When pyrochlore Hf₂La₂O₇ is calculated with r2SCAN meta-GGA, the crystallographic density Dx is 7.93 g/cm3, the formation energy ΔEcp relative to the most competing phases is -70 meV/atom and the energy of cohesion is 7.53 eV per atom. Experiment gives it a density of 7.84 g/cm³ (pyrochlore).